First-principles data

When TiRhPdCu (space group Pmmm) (on the lattice of ZrRhPdCu) is calculated with r2SCAN, the calculated energy band gap is 0.00 eV. When hafnon (hafnium silicate) (at 15 GPa) is calculated with PBE0, the calculated energy band gap is 8.43 eV. When HfSiO4 (amorphous) at ambient pressure is measured, the band gap is 6.0 eV.